DFT results

* LiTiIr2 (space group I4/mmm), element: Ir: r²SCAN, with a core hole mean Ir 4f7/2 binding energy with a core hole 59.77 eV, range of the Ir 4f7/2 binding energies over the sites 0.16 eV